DFT results

When xenotime-type scandium arsenate is calculated with r²SCAN, the V$_{zz}$(Sc) is 1.77 ×10²¹ V/m², the η of the EFG at Sc is 0.00, the Sc quadrupolar coupling constant C$_{Q}$ (absolute value) is 9.41 MHz, the highest pure quadrupole resonance frequency of scandium is 2.02 MHz, the V$_{zz}$(As) is -3.69 ×10²¹ V/m² and the η of the EFG at As is 0.00.
We ran r²SCAN on IrNi$_{2}$Te$_{4}$ (C2/m, No. 12) and found that its V$_{zz}$(Ni) is 2.03 ×10²¹ V/m², its η of the EFG at Ni is 0.36, its Ni quadrupolar coupling constant C$_{Q}$ (absolute value) is 7.95 MHz and its highest pure quadrupole resonance frequency of nickel is 4.06 MHz.
We ran r²SCAN on CaCoGe2 (Cmcm) and found that its V$_{zz}$(Ca) is 1.03 ×10²¹ V/m², its η of the EFG at Ca is 0.38, its Ca quadrupolar coupling constant C$_{Q}$ (absolute value) is 1.02 MHz, its highest pure quadrupole resonance frequency of calcium is 0.215 MHz, its V$_{zz}$(Co) is -0.40 ×10²¹ V/m² and its η of the EFG at Co is 0.79.
When FeP4O12 (C2/c) is calculated with r2SCAN+U, the V$_{zz}$(Fe) is -2.17 ×10²¹ V/m² and the η of the EFG at Fe is 0.13.
We ran r2SCAN+U+rVV10 on CuAgLiBr$_{4}$ (Imma, No. 74) and found that its V$_{zz}$(Cu) is 10.5 ×10²¹ V/m², its η of the EFG at Cu is 0.18, its Cu quadrupolar coupling constant C$_{Q}$ (absolute value) is 55.6 MHz and its highest pure quadrupole resonance frequency of copper is 27.9 MHz.
When TaTiAlO$_{6}$ (P-31c, No. 163) is calculated with r²SCAN, the V$_{zz}$(O) is -3.49 ×10²¹ V/m², the η of the EFG at O is 0.79, the O quadrupolar coupling constant C$_{Q}$ (absolute value) is 2.16 MHz and the highest pure quadrupole resonance frequency of oxygen is 0.592 MHz.
We ran r2SCAN+U on Ni$_{2}$Ag$_{2}$O$_{5}$ (Fmmm, No. 69) and found that its V$_{zz}$(Ag) is 7.54 ×10²¹ V/m², its η of the EFG at Ag is 0.03, its V$_{zz}$(Ni) is 3.67 ×10²¹ V/m², its η of the EFG at Ni is 0.41, its Ni quadrupolar coupling constant C$_{Q}$ (absolute value) is 14.4 MHz and its highest pure quadrupole resonance frequency of nickel is 7.39 MHz.
When InZn$_{2}$Ni$_{3}$ (P4/mmm, No. 123) is calculated with r²SCAN, the V$_{zz}$(Zn) is 0.47 ×10²¹ V/m², the η of the EFG at Zn is 0.00, the Zn quadrupolar coupling constant C$_{Q}$ (absolute value) is 1.39 MHz, the highest pure quadrupole resonance frequency of zinc is 0.416 MHz, the V$_{zz}$(In) is -4.44 ×10²¹ V/m² and the η of the EFG at In is 0.00.
We ran r²SCAN on Rh$_{2}$NbSc (P4/mmm, No. 123) and found that its V$_{zz}$(Sc) is -1.22 ×10²¹ V/m², its η of the EFG at Sc is 0.00, its Sc quadrupolar coupling constant C$_{Q}$ (absolute value) is 6.50 MHz, its highest pure quadrupole resonance frequency of scandium is 1.39 MHz, its V$_{zz}$(Nb) is -1.05 ×10²¹ V/m² and its η of the EFG at Nb is 0.00.
We ran r²SCAN on Sc3Mg2Pd3 (P63/mcm) and found that its V$_{zz}$(Sc) is 1.29 ×10²¹ V/m², its η of the EFG at Sc is 0.79, its Sc quadrupolar coupling constant C$_{Q}$ (absolute value) is 6.87 MHz, its highest pure quadrupole resonance frequency of scandium is 1.37 MHz, its V$_{zz}$(Mg) is 0.20 ×10²¹ V/m² and its η of the EFG at Mg is 0.00.
We ran r²SCAN on Ru2 Si2 Sm1 (I4/mmm, tetragonal) and found that its V$_{zz}$(Ru) is 5.99 ×10²¹ V/m², its η of the EFG at Ru is 0.00, its Ru quadrupolar coupling constant C$_{Q}$ (absolute value) is 66.7 MHz, its highest pure quadrupole resonance frequency of ruthenium is 20.0 MHz, its V$_{zz}$(Si) is 2.69 ×10²¹ V/m² and its η of the EFG at Si is 0.00.
When Mg$_{3}$CaSr$_{2}$ (P4/mmm, No. 123) is calculated with r²SCAN, the V$_{zz}$(Sr) is -0.88 ×10²¹ V/m², the η of the EFG at Sr is 0.00, the Sr quadrupolar coupling constant C$_{Q}$ (absolute value) is 6.45 MHz, the highest pure quadrupole resonance frequency of strontium is 1.08 MHz, the V$_{zz}$(Ca) is 0.63 ×10²¹ V/m² and the η of the EFG at Ca is 0.00.
We ran r²SCAN on LiSrInO3 (P21/m) and found that its V$_{zz}$(Li) is 0.058 ×10²¹ V/m², its η of the EFG at Li is 0.65, its Li quadrupolar coupling constant C$_{Q}$ (absolute value) is 0.056 MHz, its highest pure quadrupole resonance frequency of lithium is 0.030 MHz, its V$_{zz}$(Sr) is -5.10 ×10²¹ V/m² and its η of the EFG at Sr is 0.06.
When CrLiCl$_{4}$ (Imma, No. 74) is calculated with r2SCAN+U, the V$_{zz}$(Li) is 0.101 ×10²¹ V/m², the η of the EFG at Li is 0.12, the Li quadrupolar coupling constant C$_{Q}$ (absolute value) is 0.097 MHz, the highest pure quadrupole resonance frequency of lithium is 0.049 MHz, the V$_{zz}$(Cr) is -5.03 ×10²¹ V/m² and the η of the EFG at Cr is 0.16.
We ran r2SCAN+U on PuTlRbF$_{6}$ (P-31c, No. 163) and found that its V$_{zz}$(Rb) is 3.74 ×10²¹ V/m², its η of the EFG at Rb is 0.28, its Rb quadrupolar coupling constant C$_{Q}$ (absolute value) is 12.1 MHz, its highest pure quadrupole resonance frequency of rubidium is 6.11 MHz, its V$_{zz}$(Tl) is 9.88 ×10²¹ V/m² and its η of the EFG at Tl is 0.16.
When Tl$_{6}$PoO$_{12}$ (R-3, No. 148) is calculated with r²SCAN, the V$_{zz}$(Tl) is -27.0 ×10²¹ V/m², the η of the EFG at Tl is 0.41, the V$_{zz}$(Po) is 4.66 ×10²¹ V/m² and the η of the EFG at Po is 0.00.
We ran r²SCAN on NbPt14Zn (P4/mmm) and found that its V$_{zz}$(Nb) is -2.34 ×10²¹ V/m², its η of the EFG at Nb is 0.00, its Nb quadrupolar coupling constant C$_{Q}$ (absolute value) is 18.1 MHz, its highest pure quadrupole resonance frequency of niobium is 3.02 MHz, its V$_{zz}$(Zn) is -1.12 ×10²¹ V/m² and its η of the EFG at Zn is 0.00.
We ran r²SCAN on cerium thioborate (Pna2$_{1}$, No. 33) and found that its V$_{zz}$(B) is 2.50 ×10²¹ V/m², its η of the EFG at B is 0.10, its B quadrupolar coupling constant C$_{Q}$ (absolute value) is 2.45 MHz and its highest pure quadrupole resonance frequency of boron is 1.23 MHz.
When RhNiY$_{2}$B$_{2}$N$_{2}$ (P-4m2, No. 115) is calculated with r²SCAN, the V$_{zz}$(Rh) is 8.13 ×10²¹ V/m², the η of the EFG at Rh is 0.00, the V$_{zz}$(B) is -1.22 ×10²¹ V/m², the η of the EFG at B is 0.35, the B quadrupolar coupling constant C$_{Q}$ (absolute value) is 1.20 MHz and the highest pure quadrupole resonance frequency of boron is 0.611 MHz.
We ran r²SCAN on OsK$_{2}$O$_{2}$Cl$_{4}$ (I4/mmm, No. 139) and found that its V$_{zz}$(K) is -0.38 ×10²¹ V/m², its η of the EFG at K is 0.00, its K quadrupolar coupling constant C$_{Q}$ (absolute value) is 0.560 MHz, its highest pure quadrupole resonance frequency of potassium is 0.280 MHz, its V$_{zz}$(O) is -9.29 ×10²¹ V/m² and its η of the EFG at O is 0.00.
When In$_{6}$PbCl$_{8}$ (R-3, No. 148) is calculated with r2SCAN+rVV10, the V$_{zz}$(Pb) is 2.18 ×10²¹ V/m², the η of the EFG at Pb is 0.00, the V$_{zz}$(In) is -6.11 ×10²¹ V/m², the η of the EFG at In is 0.77, the In quadrupolar coupling constant C$_{Q}$ (absolute value) is 114 MHz and the highest pure quadrupole resonance frequency of indium is 18.1 MHz.
We ran r²SCAN on Sr2EuPtO6 (P21/c) and found that its V$_{zz}$(Sr) is -4.32 ×10²¹ V/m², its η of the EFG at Sr is 0.29, its Sr quadrupolar coupling constant C$_{Q}$ (absolute value) is 31.9 MHz and its highest pure quadrupole resonance frequency of strontium is 5.27 MHz.
When RbGeBr$_{2}$F (P2$_{1}$/m, No. 11) is calculated with r2SCAN+rVV10, the V$_{zz}$(F) is 11.5 ×10²¹ V/m² and the η of the EFG at F is 0.02.
When PtCo$_{2}$Ti$_{2}$ (P4/mbm, No. 127) is calculated with r²SCAN, the V$_{zz}$(Ti) is 2.27 ×10²¹ V/m², the η of the EFG at Ti is 0.07, the Ti quadrupolar coupling constant C$_{Q}$ (absolute value) is 13.6 MHz, the highest pure quadrupole resonance frequency of titanium is 2.91 MHz, the V$_{zz}$(Co) is 2.12 ×10²¹ V/m² and the η of the EFG at Co is 0.02.